Calculations on Co6 Mn2 Pd3 V1 (R-3m) with DFT (PBE) yield a formation energy per atom of 0.04 eV per atom.
With rSCAN, we obtain for Nb1 O8 Ta2 V1 (Cmmm) (remark: doubtful: it includes the strain energy of another functional's geometry) a formation energy per atom of -2.92 eV per atom.
With DFT (PBEsol), we obtain for C3 Ge1 Sn4 (P-4m2) a formation energy per atom of 0.73 eV per atom.
With DFT (PBEsol), we obtain for bismuth antimonide (P2/m) a formation energy per atom of 0.01 eV per atom.